First-principles data

According to DFT (r2SCAN), Pb₃Nb₄O₁₃ [R3m] has a field gradient Vzz (Pb) of -52.3 ×10²¹ V/m² and a field gradient's asymmetry (Pb) of 0.30.

At the r2SCAN+rVV10 level, KReH₂Cl₈ [P1̄] shows a field gradient Vzz (K) of -0.54 ×10²¹ V/m², a field gradient's asymmetry (K) of 0.80, a quadrupole coupling size (K) of 0.792 MHz, a highest NQR line (K) of 0.436 MHz, a field gradient Vzz (Re) of -17.5 ×10²¹ V/m² and a field gradient's asymmetry (Re) of 0.16.

At the r2SCAN+rVV10 level, Ni3CoTe8 [C2/m] shows a field gradient Vzz (Co) of 2.09 ×10²¹ V/m², a field gradient's asymmetry (Co) of 0.12, a quadrupole coupling size (Co) of 21.2 MHz and a highest NQR line (Co) of 4.53 MHz.

At the r2SCAN+rVV10 level, C9H11N3O2S [P-1] shows a field gradient Vzz (S) of 21.6 ×10²¹ V/m², a field gradient's asymmetry (S) of 0.37, a quadrupole coupling size (S) of 36.3 MHz and a highest NQR line (S) of 18.5 MHz.